Computed values

cubic MgNbCu<sub>4</sub> (F-43m, #216) / vdW-DF-cx / atomic volume: 13.6 Å³ per atom
orthorhombic RbSe (Immm, #71) / r2SCAN+D3(BJ) / calculated minimum direct energy gap: 1.687 eV